Computed values

With HSE06 hybrid DFT, we obtain for the cesium rubidium niobium telluride Cs2RbNbTe4 in I-42m, No. 121 a computed Eg^dir of 1.85 eV, a computed band gap including spin-orbit coupling of 1.69 eV and a computed direct gap Eg,dir with spin-orbit coupling included of 1.69 eV.

With r2SCAN meta-GGA, we obtain for the Y-Ru-Ag compound Y3Ru2Ag in P4/mmm, No. 123 a spectral width of the indefinite-permittivity range of 0.00 eV and a ⟨ε2^inter⟩ (800–2500 nm) of 37.

Calculations on the lanthanum lutetium rhodium oxide La2LuRhO6 in P21/c, No. 14 with r2SCAN meta-GGA yield a n(Lu 4f) per atom summed over filled states of 14, a DOS-weighted average of E − E_VBM over occupied Lu 4f states of -2.80 eV, a n(Rh 4d) per atom summed over filled states of 7.3, a DOS-weighted average of E − E_VBM over occupied Rh 4d states of -2.23 eV, a n(O 2p) per atom summed over filled states of 4.8 and a DOS-weighted average of E − E_VBM over occupied O 2p states of -3.48 eV.

Calculations on CdZnTeSe in R3m, No. 160 with r2SCAN + SOC yield a r2SCAN+SOC band gap of 0.99 eV.

With r2SCAN+rVV10, we obtain for the lanthanum bismuth telluride La6BiTe5 in C2/m, No. 12 a Bi 6p-band center vs. EF (occupied states) of -2.44 eV, a n(Te 5s) per atom summed over filled states of 1.6, a Te 5s-band center vs. EF (occupied states) of -12.25 eV, a n(Te 5p) per atom summed over filled states of 4.4 and a Te 5p-band center vs. EF (occupied states) of -4.01 eV.

Calculations on PdP3O9 in P-1, No. 2 with r2SCAN meta-GGA yield a 24 component of the elastic stiffness tensor in Voigt notation of -4.9 GPa, a 25 component of the elastic stiffness tensor in Voigt notation of -8.9 GPa, a 26 component of the elastic stiffness tensor in Voigt notation of 2.2 GPa, a 34 component of the elastic stiffness tensor in Voigt notation of 7.1 GPa, a 35 component of the elastic stiffness tensor in Voigt notation of -10.5 GPa and a 36 component of the elastic stiffness tensor in Voigt notation of -3.4 GPa.

Calculations on the Ti-Pt-Ga compound Ti3PtGa2 in P4/mmm, No. 123 with r2SCAN meta-GGA yield a CIELAB lightness of 77, an a* value of 1, a yellowness (b*) of 4 and a chroma (C*ab) of 4.

With r2SCAN meta-GGA, we obtain for the Mg-Mn-Co compound Mg3MnCo8 in R3m, No. 160 a DOS at the Fermi level of 0.65 per eV per atom.

With r2SCAN+rVV10, we obtain for the strontium antimonide SrSb in P63/mmc, No. 194 a CIELAB lightness of 69, an a* value of -6, a yellowness (b*) of -2 and a chroma (C*ab) of 6.

With r2SCAN meta-GGA, we obtain for the Hf-Ni-Rh-Zn compound HfNiRhZn in I-4m2, No. 119 a Hf–Ni nearest-neighbor distance of 2.68 Å, a Hf–Rh nearest-neighbor distance of 2.68 Å and a Ni–Zn nearest-neighbor distance of 2.68 Å.

Calculations on the La-Ag-Zn compound La5AgZn2 in Ibam, No. 72 with r2SCAN meta-GGA yield a volume of 30.1 Å^3/atom.

Calculations on the Ti-Mo-Mn compound Ti2MoMn in P4/mmm, No. 123 with r2SCAN meta-GGA yield a volume of 15.7 Å^3/atom.